| Compound | Symmetry | Method | Average imaginary part of the interband relative permittivity (800–2500 nm) |
|---|---|---|---|
| Mg2Au3 | Fdd2 | r²SCAN | 47 |
| Mg3Ru5P4 | Pm, monoclinic | r²SCAN | 30 |
| Ta3GeB | Cmcm, orthorhombic | r²SCAN | 39 |
| La3Sn4 | Cmcm | r²SCAN | 28 |
| Sc4CuAl3 | P4/mmm, tetragonal | r²SCAN | 28 |
| MnPdPt2 | P4/mmm, tetragonal | r²SCAN | 33 |
| NbW6Mo5 | Immm | r²SCAN | 29 |
| BaCu5ZnP2 | P4/mmm | r²SCAN | 12 |